DFT results

InGaZnO$_{4}$ in the amorphous state, Ga atom (neighbours O at 1.79, 1.85 and 1.90 Å; nearest metal Ga at 3.00 Å; 1.89 Å from the defect) with the most spin in its sphere at an O vacancy (charge +1; the missing O was bonded to 1 In, 1 Ga and 2 Zn; nearest metals Ga at 1.9 Å, Zn at 2.2 Å, Zn at 2.3 Å, In at 2.4 Å and Zn at 3.3 Å) by r²SCAN (remark: a learned potential made the glass; it may ionize in a larger cell; this form is never the stable one in HSE06) → s contribution to the local spin moment in the PAW sphere 0.082 electrons, atomic p spin population (PAW sphere) 0.097 electrons, d contribution to the atomic spin moment inside the PAW sphere 0.008 electrons
amorphous multicomponent oxide with In, Ga and Zn cations in a mole ratio of 1:1:4, O atom (neighbours Zn at 1.93 Å (which has 3 O), Zn at 1.94 Å (4 O), Zn at 1.98 Å (4 O), Zn at 2.00 Å (5 O); H at 2.22 Å; 2.22 Å from the defect) at an O vacancy holding two H (charge +1; as two H on metals; the missing O was bonded to 1 In and 3 Zn; nearest metals Zn at 1.8 Å, Zn at 1.9 Å, Zn at 2.1 Å, In at 2.6 Å and Ga at 3.2 Å) by HSE06 on r²SCAN geometries (remark: a learned potential made the glass; this form is never the stable one in HSE06) → s contribution to the local spin moment in the PAW sphere 0.006 electrons, atomic p spin population (PAW sphere) 0.152 electrons
amorphous multicomponent oxide with In, Ga and Zn cations in a mole ratio of 1:3:6, O atom (neighbours Zn at 1.90 Å (which has 4 O), Zn at 2.01 Å (4 O), Zn at 2.06 Å (5 O), In at 2.14 Å (5 O); 5.07 Å from the defect) at interstitial H (charge 0; as H on metal; nearest metals Zn at 1.7 Å, Zn at 1.7 Å, Zn at 2.8 Å, Zn at 3.0 Å and Zn at 3.1 Å) by HSE06 on r²SCAN geometries (remark: a learned potential made the glass; the structure isn't a minimum in HSE06; this form is never the stable one in HSE06) → s contribution to the local spin moment in the PAW sphere 0.002 electrons, atomic p spin population (PAW sphere) 0.081 electrons
amorphous In-Ga-Zn oxide (In:Ga:Zn = 1:1:2), Ga atom (neighbours O at 1.83, 1.85 and 1.88 Å; nearest metal Ga at 2.97 Å; 1.94 Å from the defect) with the most spin in its sphere at an O vacancy (charge +1; the missing O was bonded to 1 Ga and 2 Zn; nearest metals Ga at 1.9 Å, Zn at 2.1 Å, Zn at 2.5 Å, Zn at 3.2 Å and Ga at 3.3 Å) by LAK on r²SCAN geometries (remark: a learned potential made the glass; this form is never the stable one in HSE06) → s contribution to the local spin moment in the PAW sphere 0.099 electrons, atomic p spin population (PAW sphere) 0.101 electrons, d contribution to the atomic spin moment inside the PAW sphere 0.003 electrons
amorphous oxide of Ga and Zn in the atomic ratio 1:1, Zn atom (neighbours O at 1.88, 1.94 and 1.94 Å; nearest metal Ga at 2.80 Å; 2.35 Å from the defect) at an O vacancy holding one H (charge 0; as H on metal; the missing O was bonded to 1 Ga and 3 Zn; nearest metals Zn at 1.7 Å, Zn at 2.0 Å, Ga at 2.2 Å, Zn at 2.3 Å and Ga at 3.3 Å) by HSE06 on r²SCAN geometries (remark: a learned potential made the glass; this form is never the stable one in HSE06) → s contribution to the local spin moment in the PAW sphere 0.011 electrons, atomic p spin population (PAW sphere) 0.021 electrons, d contribution to the atomic spin moment inside the PAW sphere 0.020 electrons
amorphous multicomponent oxide with In, Ga and Zn cations in a mole ratio of 1:4:1, Ga atom (neighbours O at 1.81, 1.85, 1.86 and 1.92 Å; nearest metal Ga at 2.90 Å; 4.75 Å from the defect) at an O vacancy (charge +1; the missing O was bonded to 1 In, 2 Ga and 1 Zn; nearest metals In at 2.1 Å, Ga at 2.4 Å, Zn at 2.6 Å, Ga at 2.8 Å and Zn at 3.2 Å) by r²SCAN (remark: a learned potential made the glass; this form is never the stable one in HSE06) → s contribution to the local spin moment in the PAW sphere 0.005 electrons, atomic p spin population (PAW sphere) 0.004 electrons, d contribution to the atomic spin moment inside the PAW sphere 0.000 electrons
amorphous multicomponent oxide with In, Ga and Zn cations in a mole ratio of 5:1:6, Zn atom (neighbours O at 1.92, 1.98, 1.98 and 2.00 Å; H at 1.70 Å; nearest metal Zn at 2.83 Å; 1.7 Å from the defect) at interstitial H (charge 0; as H on metal; nearest metals Zn at 1.7 Å, In at 2.3 Å, In at 2.5 Å, In at 3.1 Å and Zn at 3.2 Å) by r²SCAN (remark: a learned potential made the glass; the structure isn't a minimum in HSE06; this form is never the stable one in HSE06) → s contribution to the local spin moment in the PAW sphere -0.013 electrons, atomic p spin population (PAW sphere) -0.006 electrons, d contribution to the atomic spin moment inside the PAW sphere 0.101 electrons
amorphous In-Ga-Zn oxide (In:Ga:Zn = 2:1:1), In atom (neighbours O at 2.06, 2.09, 2.13, 2.23 and 2.26 Å; nearest metal Ga at 3.04 Å; 2.41 Å from the defect) at an O vacancy (charge +1; the missing O was bonded to 3 In and 1 Zn; nearest metals In at 1.9 Å, Zn at 2.2 Å, In at 2.3 Å, In at 2.4 Å and Ga at 3.3 Å) by HSE06 on r²SCAN geometries (remark: a learned potential made the glass; this form is never the stable one in HSE06) → s contribution to the local spin moment in the PAW sphere 0.021 electrons, atomic p spin population (PAW sphere) 0.018 electrons, d contribution to the atomic spin moment inside the PAW sphere 0.011 electrons
amorphous oxide of Ga and Zn in the atomic ratio 5:1, O atom (neighbours Ga at 1.82 Å (which has 4 O), Ga at 1.88 Å (3 O), Zn at 2.18 Å (5 O); 2.97 Å from the defect) at an O vacancy holding one H (charge 0; as H on metal; the missing O was bonded to 3 Ga; nearest metals Ga at 1.5 Å, Ga at 1.8 Å, Ga at 2.1 Å, Ga at 3.2 Å and Ga at 3.7 Å) by LAK on r²SCAN geometries (remark: a learned potential made the glass; this form is never the stable one in HSE06) → s contribution to the local spin moment in the PAW sphere 0.007 electrons, atomic p spin population (PAW sphere) 0.058 electrons
amorphous In-Ga oxide (In:Ga = 1:5), Ga atom (neighbours O at 1.88, 1.90 and 1.92 Å; nearest metal Ga at 3.08 Å; 1.9 Å from the defect) with the most spin in its sphere at an O vacancy holding one H (charge 0; as H on metal; the missing O was bonded to 1 In and 3 Ga; nearest metals Ga at 1.9 Å, Ga at 2.1 Å, In at 2.3 Å, Ga at 2.3 Å and In at 3.5 Å) by LAK on r²SCAN geometries (remark: a learned potential made the glass; it may ionize in a larger cell; this form is never the stable one in HSE06) → s contribution to the local spin moment in the PAW sphere 0.168 electrons, atomic p spin population (PAW sphere) 0.098 electrons, d contribution to the atomic spin moment inside the PAW sphere 0.007 electrons
amorphous oxide of In and Zn in the atomic ratio 5:1, O atom (neighbours Zn at 1.98 Å (which has 4 O), In at 2.08 Å (5 O), In at 2.16 Å (5 O), In at 2.31 Å (6 O); 2.43 Å from the defect) at interstitial H (charge 0; as H on metal; nearest metals Zn at 1.7 Å, In at 2.1 Å, In at 3.0 Å, In at 3.1 Å and In at 3.2 Å) by HSE06 on r²SCAN geometries (remark: a learned potential made the glass; the structure isn't a minimum in HSE06; this form is never the stable one in HSE06) → s contribution to the local spin moment in the PAW sphere 0.004 electrons, atomic p spin population (PAW sphere) 0.072 electrons
amorphous oxide of In and Zn in the atomic ratio 1:1, In atom (neighbours O at 2.09, 2.19, 2.21, 2.28, 2.29 and 2.30 Å; nearest metal In at 3.22 Å; 4.86 Å from the defect) at an O vacancy (charge +1; the missing O was bonded to 4 In; nearest metals In at 2.1 Å, In at 2.3 Å, In at 2.4 Å, In at 2.4 Å and Zn at 3.3 Å) by LAK on r²SCAN geometries (remark: a learned potential made the glass; it may ionize in a larger cell; this form is never the stable one in HSE06) → s contribution to the local spin moment in the PAW sphere 0.005 electrons, atomic p spin population (PAW sphere) 0.002 electrons, d contribution to the atomic spin moment inside the PAW sphere 0.000 electrons